Computed values

rVV10 run on ordered ZrS1.5Te0.5 (space group Pmn21) finished: shear modulus (Hill average) = 15.38 GPa, Young's modulus (Hill average) = 39.53 GPa, Poisson's ratio (Hill average) = 0.285
SevenNet-l3i5 (machine-learned potential) run on Ba2PbSrO4 (space group P4/mmm) finished: shear modulus (Hill average) = 39.01 GPa, Young's modulus (Hill average) = 99.58 GPa, highest zone-centre vibration of the computed cell = 252.6 cm⁻¹, Poisson's ratio (Hill average) = 0.276, longitudinal speed of sound in a polycrystal = 4.398 km/s, transverse speed of sound in a polycrystal = 2.445 km/s
PBEsol run on Al2 B1 Lu1 Os2 (space group P4/mmm) finished: shear modulus (Hill average) = 96.39 GPa, Young's modulus (Hill average) = 244.3 GPa, elastic constant C11 = 428.8 GPa, elastic constant C12 = 94.16 GPa, elastic constant C13 = 68.74 GPa, elastic constant C33 = 287.2 GPa
PBEsol run on K1 Na1 O4 Se1 (space group I-4) finished: shear modulus (Hill average) = 5.49 GPa, Young's modulus (Hill average) = 15.30 GPa, elastic constant C11 = 39.24 GPa, elastic constant C12 = 20.96 GPa, elastic constant C13 = 19.69 GPa
MACE-MPA-0 (machine-learned potential) run on Zr2Pt3Al (space group R-3m) finished: shear modulus (Hill average) = 79.24 GPa, Young's modulus (Hill average) = 207.1 GPa, elastic constant C11 = 331.0 GPa, elastic constant C12 = 114.2 GPa, elastic constant C13 = 112.9 GPa, elastic constant C33 = 272.4 GPa
PET-MAD-S 1.6 (machine-learned potential) run on Ag1 Au5 Ca2 Ga4 (space group Immm) finished: shear modulus (Hill average) = 30.69 GPa, Young's modulus (Hill average) = 82.11 GPa, highest zone-centre vibration of the computed cell = 227.7 cm⁻¹, energy of mixing from CaAg3Ga2 and CaAu3Ga2 in the Cmmm structure = -11.37 meV/atom, Poisson's ratio (Hill average) = 0.338, longitudinal speed of sound in a polycrystal = 3.475 km/s
PET-MAD-S 1.6 (machine-learned potential) run on Ba2 In3 Mg1 (space group Cm) finished: shear modulus (Hill average) = 21.53 GPa, Young's modulus (Hill average) = 52.40 GPa, Poisson's ratio (Hill average) = 0.217, longitudinal speed of sound in a polycrystal = 3.314 km/s, transverse speed of sound in a polycrystal = 1.993 km/s, elastic Debye temperature = 204.9 K
PET-OMAD-S (machine-learned potential) run on HfPtSi (space group Imm2) finished: shear modulus (Hill average) = 86.65 GPa, Young's modulus (Hill average) = 224.0 GPa, energy relative to the Pnma structure = 35.87 meV/atom, Poisson's ratio (Hill average) = 0.293, longitudinal speed of sound in a polycrystal = 4.646 km/s, transverse speed of sound in a polycrystal = 2.516 km/s
PET-OMAD-S (machine-learned potential) run on ordered Mg0.875Hg0.125O (space group Cmmm) finished: shear modulus (Hill average) = 90.69 GPa, Young's modulus (Hill average) = 226.1 GPa, Poisson's ratio (Hill average) = 0.246, longitudinal speed of sound in a polycrystal = 7.260 km/s, transverse speed of sound in a polycrystal = 4.212 km/s, elastic Debye temperature = 643.2 K
Stillinger-Weber (force field) run on ordered Cd0.5Hg0.25Zn0.25S (space group P-4m2) finished: shear modulus (Hill average) = 32.09 GPa, Young's modulus (Hill average) = 83.32 GPa, elastic constant C11 = 123.1 GPa, elastic constant C12 = 37.13 GPa, elastic constant C13 = 49.37 GPa, elastic constant C33 = 102.6 GPa
EAM (force field) run on Ag1 Pt4 Ti5 (space group Pmmm) finished: shear modulus (Hill average) = 33.06 GPa, Young's modulus (Hill average) = 91.82 GPa, highest zone-centre vibration of the computed cell = 278.4 cm⁻¹, Poisson's ratio (Hill average) = 0.389, longitudinal speed of sound in a polycrystal = 3.990 km/s, transverse speed of sound in a polycrystal = 1.704 km/s
PET-MAD-S 1.6 (machine-learned potential) run on In1 Li1 Sb1 (space group P-3m1) finished: shear modulus (Hill average) = 22.67 GPa, Young's modulus (Hill average) = 56.23 GPa, elastic constant C11 = 71.34 GPa, elastic constant C12 = 20.41 GPa, elastic constant C13 = 19.05 GPa, elastic constant C33 = 65.42 GPa
PET-OMAD-S (machine-learned potential) run on Zr2In (space group P63/mmc) finished: shear modulus (Hill average) = 45.20 GPa, Young's modulus (Hill average) = 118.0 GPa, elastic constant C11 = 169.0 GPa, elastic constant C12 = 93.50 GPa, elastic constant C13 = 45.83 GPa, elastic constant C33 = 199.5 GPa
PBEsol run on SrNb2O6 (space group C2/m) finished: shear modulus (Hill average) = 45.89 GPa, Young's modulus (Hill average) = 118.5 GPa, Poisson's ratio (Hill average) = 0.291, longitudinal speed of sound in a polycrystal = 5.767 km/s, transverse speed of sound in a polycrystal = 3.128 km/s
PET-MAD-S 1.6 (machine-learned potential) run on Ag1 Au1 Hf1 Zr1 (space group P4mm) finished: shear modulus (Hill average) = 54.11 GPa, Young's modulus (Hill average) = 140.5 GPa, elastic constant C11 = 157.6 GPa, elastic constant C12 = 103.0 GPa, elastic constant C13 = 89.47 GPa, elastic constant C33 = 164.8 GPa
PET-OMat-S (machine-learned potential) run on Nb1 Pt2 (space group I4/mmm) finished: shear modulus (Hill average) = 67.25 GPa, Young's modulus (Hill average) = 183.6 GPa, elastic constant C11 = 266.4 GPa, elastic constant C12 = 239.9 GPa, elastic constant C13 = 153.8 GPa, elastic constant C33 = 414.2 GPa
MACE-MPA-0 (machine-learned potential) run on B1 Cd1 Cl2 O3 Rb1 Zn1 (space group R3) finished: shear modulus (Hill average) = 12.86 GPa, Young's modulus (Hill average) = 33.78 GPa, highest zone-centre vibration of the computed cell = 1189 cm⁻¹, energy of mixing from RbZn2BO3Cl2 and RbCd2BO3Cl2 in the R32 structure = -5.186 meV/atom, Poisson's ratio (Hill average) = 0.313, longitudinal speed of sound in a polycrystal = 3.962 km/s
MACE-MPA-0 (machine-learned potential) run on In1 S2 Y1 (space group R3m) finished: shear modulus (Hill average) = 16.48 GPa, Young's modulus (Hill average) = 41.55 GPa, elastic constant C11 = 73.03 GPa, elastic constant C12 = 20.59 GPa, elastic constant C13 = 12.76 GPa, elastic constant C33 = 37.61 GPa
SevenNet-0 (machine-learned potential) run on Na3TiCo2O6 (space group C2/m) finished: shear modulus (Hill average) = 26.24 GPa, Young's modulus (Hill average) = 71.61 GPa, highest zone-centre vibration of the computed cell = 524.8 cm⁻¹, Poisson's ratio (Hill average) = 0.364, longitudinal speed of sound in a polycrystal = 5.386 km/s, transverse speed of sound in a polycrystal = 2.489 km/s
PET-MAD-S 1.6 (machine-learned potential) run on InGa3P3Sb (space group P3m1) finished: shear modulus (Hill average) = 36.99 GPa, Young's modulus (Hill average) = 93.47 GPa, elastic constant C11 = 115.5 GPa, elastic constant C12 = 45.14 GPa, elastic constant C13 = 30.84 GPa, elastic constant C33 = 149.3 GPa
rVV10 run on O8 Pt1 Se2 (space group C2/m) (remark: doubtful: it relaxed to a cell whose proportions differ from the given one's by over 8%) finished: shear modulus (Hill average) = 11.09 GPa, Young's modulus (Hill average) = 28.31 GPa, highest zone-centre vibration of the computed cell = 926.7 cm⁻¹, Poisson's ratio (Hill average) = 0.277
MACE-MPA-0 (machine-learned potential) run on CaMgZn2Al2 (space group P-3m1) finished: shear modulus (Hill average) = 28.01 GPa, Young's modulus (Hill average) = 70.07 GPa, elastic constant C11 = 107.7 GPa, elastic constant C12 = 34.10 GPa, elastic constant C13 = 23.90 GPa, elastic constant C33 = 61.26 GPa
MACE-MPA-0 (machine-learned potential) run on Nb4GaSi (space group I422) finished: shear modulus (Hill average) = 94.82 GPa, Young's modulus (Hill average) = 249.0 GPa, elastic constant C11 = 325.8 GPa, elastic constant C12 = 183.5 GPa, elastic constant C13 = 173.0 GPa, elastic constant C33 = 293.6 GPa
optPBE-vdW run on SrMgIn2 (space group Fm-3m) finished: shear modulus (Hill average) = 9.06 GPa, Young's modulus (Hill average) = 24.80 GPa, elastic constant C11 = 50.42 GPa, elastic constant C12 = 22.12 GPa, elastic constant C44 = 6.67 GPa, Poisson's ratio (Hill average) = 0.369
PET-OMAD-S (machine-learned potential) run on Ag1 Rh1 Se2 (space group R-3m) finished: shear modulus (Hill average) = 8.98 GPa, Young's modulus (Hill average) = 26.00 GPa, elastic constant C11 = 108.1 GPa, elastic constant C12 = 72.69 GPa, elastic constant C13 = 73.36 GPa, elastic constant C33 = 95.58 GPa
EAM (force field) run on Ag3 Cu5 (space group Amm2) finished: shear modulus (Hill average) = 24.70 GPa, Young's modulus (Hill average) = 69.06 GPa, Poisson's ratio (Hill average) = 0.398, longitudinal speed of sound in a polycrystal = 3.954 km/s, transverse speed of sound in a polycrystal = 1.627 km/s, elastic Debye temperature = 226.0 K
PET-OMat-S+D3(BJ) (machine-learned potential) run on ordered Cs0.25K0.75H (space group I4/mmm) finished: shear modulus (Hill average) = 9.81 GPa, Young's modulus (Hill average) = 23.76 GPa, elastic constant C11 = 30.75 GPa, elastic constant C12 = 4.22 GPa, elastic constant C13 = 5.16 GPa, elastic constant C33 = 32.87 GPa
PET-OMat-S (machine-learned potential) run on Ag1 Au3 Hf2 (space group P4mm) finished: shear modulus (Hill average) = 37.94 GPa, Young's modulus (Hill average) = 104.7 GPa, elastic constant C11 = 162.8 GPa, elastic constant C12 = 150.8 GPa, elastic constant C13 = 107.0 GPa, elastic constant C33 = 249.9 GPa
PET-OMat-S (machine-learned potential) run on N3 Ta2 V4 (space group C2/m) finished: shear modulus (Hill average) = 96.33 GPa, Young's modulus (Hill average) = 256.8 GPa, highest zone-centre vibration of the computed cell = 694.8 cm⁻¹, energy of mixing from Ta2N and V2N in the P-31m structure = 51.70 meV/atom, Poisson's ratio (Hill average) = 0.333, longitudinal speed of sound in a polycrystal = 6.312 km/s
MACE-MPA-0 (machine-learned potential) run on Na1 Se4 Te1 Tl1 (space group Cm) finished: shear modulus (Hill average) = 6.62 GPa, Young's modulus (Hill average) = 17.60 GPa, Poisson's ratio (Hill average) = 0.329, longitudinal speed of sound in a polycrystal = 2.229 km/s, transverse speed of sound in a polycrystal = 1.127 km/s, elastic Debye temperature = 120.4 K
MACE-MPA-0 (machine-learned potential) run on Mg2WPt3 (space group P4/mmm) finished: shear modulus (Hill average) = 82.58 GPa, Young's modulus (Hill average) = 212.7 GPa, elastic constant C11 = 300.3 GPa, elastic constant C12 = 102.2 GPa, elastic constant C13 = 127.3 GPa, elastic constant C33 = 206.7 GPa
PET-OMat-S (machine-learned potential) run on Ga7N3Sb2As2 (space group P1) finished: shear modulus (Hill average) = 45.80 GPa, Young's modulus (Hill average) = 114.9 GPa, highest zone-centre vibration of the computed cell = 495.0 cm⁻¹, energy of mixing from Ga7N3As4 and Ga7N3Sb4 in the R3 structure = 16.53 meV/atom, Poisson's ratio (Hill average) = 0.254, longitudinal speed of sound in a polycrystal = 4.901 km/s